At the HISS level, oxygen interstitial in a-InGaZnO4 (at a site where it rests at charge 0 as a peroxide ion, with O bonded to In at 2.24 Å, In at 2.25 Å, In at 2.30 Å, and O bonded to Ga at 2.09 Å, Ga at 2.32 Å) (remark: a learned potential made the glass; not checked against measurements, and a related check on crystals missed; a single hole may be bound too weakly; one site in one model) shows a defect correlation energy U_eff of 0.07 eV.